DFT results

Within RPBE//rev-vdW-DF2, RhCl(PF3)2 adsorbed on Rh(111) precovered with 10.2 Si per nm² (1.57 nm² cell) (remark: the same calculation in rev-vdW-DF2 missed its lab check on clean surfaces; an adsorbed state may be short-lived; it may split as it lands) is found to have an Ead (negative = bound) of -2.55 eV.
the reaction Ru(C2H5)Cp(CO)2(g) + 2 H2(g) → Ru(s) + 7/2 C2H4(g) + 2 CO(g) was studied in ωB97M(2) with measured sublimation enthalpies (remark: the same calculation in ωB97M-V missed its lab check), where its reaction enthalpy at 298 K equals 2.30 eV.
the reaction Co(EtCp)* → Co(cyclo[C(CHCH3)CHCHCHCH])* + H* on Si-terminated CoSi2(111) was studied in RPBE//rev-vdW-DF2 (remark: this method puts whole depositions too far uphill), where its reaction energy at infinite separation of the adsorbed species equals 0.30 eV.
Within HSE06 + Boltzmann transport with a constant mean free path, trigonal BaSi2 in P-3m1 (r2SCAN structure) (remark: the same calculation in r2SCAN missed its lab check) is found to have an ordinary low-field Hall coefficient RH for B ∥ a at 295 K (negative for electrons) of -1.27 ×10⁻¹⁰ m³/C, an ordinary weak-field Hall coefficient at 295 K with the field along the c axis (negative for electron-like carriers) of -5.26 ×10⁻¹⁰ m³/C and an orientation-averaged normal Hall coefficient at 295 K (low field, negative for n-type conduction) of -2.60 ×10⁻¹⁰ m³/C.
Within r²SCAN+rVV10, GaMe3 adsorbed on Ge(100)-(2×1), with one OH and one H on each dimer, and every OH on the same side of the row (coverage 0.78 × 10¹⁴ cm⁻², molecular state) (remark: not checked against measurements; at best metastable, as a reacted form is lower in r2SCAN+rVV10) is found to have an energy of adsorption, negative when adsorption is favorable of -1.07 eV.
The indium–vacancy pair moving on the lanthanum sublattice in hexagonal La2O3 (path: the lowest for long-range travel within one plane, charge -3) was studied in PBEsol (remark: not checked against measurements), where its activation energy for migration equals 1.52 eV.
Within r²SCAN+rVV10, Al6/W(110) (no chemical reaction with the support) (remark: this method missed its lab check) is found to have an energy of the heaped or upright form less the flat-lying form of 1.18 eV.
an orthorhombic (Pca2_1) Hf0.5Zr0.5O2(111) ferroelectric capacitor with Ru(0001) electrodes at zero bias (6 cation planes thick, ordered alloy, hcp Ru strained to fit the film, abrupt single-domain model, polarization counted from cubic fluorite, with La in place of all the outermost cations and 1/2 O removed for each outermost cation at its top interface, polarized away from the top interface) was studied in PBEsol with a finer k-mesh on r²SCAN+rVV10 geometries (remark: the same calculation in HSE06 missed its lab check), where its electron Schottky barrier height with polarization pointing away from the interface equals 2.18 eV, its n-type SBH (polarization into the interface) equals 1.69 eV, its p-type SBH (polarization away from the interface) equals 1.81 eV and its hole barrier height for polarization directed toward the interface equals 2.30 eV.
Within transition-state theory on rev-vdW-DF2//r²SCAN+rVV10, (dimethylamino)trimethylsilane adsorbed on Mo(110), with half a layer of O in threefold hollows (2×1) (1.12 nm² cell) (remark: not checked against measurements) is found to have a common logarithm of k_des in s⁻¹ for the molecularly adsorbed species leaving intact at 150 °C of 11.9.
Within r²SCAN+rVV10, polar orthorhombic (Pca21) Hf0.5Zr0.5O2 with Y on 6.25% of the cation sites and compensating vacancies on 1.56% of the O sites ((001) film at -1% biaxial strain, one quasi-random Hf15Zr15Y2O63 cell, uniform polarization reversal through the tetragonal structure) is found to have a mean anion displacement between the two polarization states, relative to the cations of 0.544 angstrom and an effective charge of an anion over its travel of -2.00 e.
A Li_i center in wurtzite GaN (dopant-favourable growth limit, μ_Li − μ_Li(elemental) = -0.54 eV) was studied in r²SCAN with HSE06 band edges + a hydrogenic model with r²SCAN's band mass (remark: a lower state may be missing; not checked against measurements), where its formation energy at the VBM for charge state 0 equals 2.37 eV.
gaseous SiCl2(C2H4) (name: dichloro(ethylene)silicon) was studied in ωB97M-V without VV10//ωB97X-D3(BJ), where its electric dipole moment equals 1.28 D.